Calculated properties

[HSE06] MoTi2C3 (space group Pnma, no. 62), (001) surface, 4.6 Å thick layer (remark: doubtful): mean density of states in a window of roughly ±0.2 eV centred on E_F = 0.305 states/eV per atom
[HSE06] Sc6SiSe3S2 (space group C2/m, no. 12), Bi replacing Sc (site 2 of 2), 1 of 18 replaced (remark: doubtful: it includes the strain energy of another functional's geometry): substitution energy = 4.38 eV